Simulation summary

- YScO3 in R3c: GGA-PBE (remark: doubtful) mean NN distance 2.112 Å, c-axis length 14.55 Å
- L12 NbRu3 in Pm-3m, (111) surface, 6.7 Å film: GGA-PBE mean NN distance 2.676 Å, z_max − z_min of the slab's atomic positions 4.356 Å, minimum atomic pair distance r_min 2.653 Å